Simulation summary

Calculations on [Cu(C<sub>2</sub>H<sub>7</sub>NO)(OH)(H<sub>2</sub>O)<sub>2</sub>]+ in water (square pyramidal, doublet, ligand bound by 1 alcohol OH and 1 amine N, protonated at coordinated alcohol O; ligand, in any protonation state: ethanolamine) with B3LYP-D4/C-PCM with no outer waters yield an O-H bond distance (most positive H) of 0.972 Å, a zero-point energy of 426.4 kJ mol⁻¹ and a CN(Cu) of 5.
With B3LYP-D4/C-PCM with no outer waters, we obtain for CeF5(H2O)2⁻ (aq) (pentagonal bipyramidal, S = 0) an O-H bond distance (most positive H) of 0.970 Å, a zero-point energy of 140.6 kJ mol⁻¹ and a CN(Ce) of 7.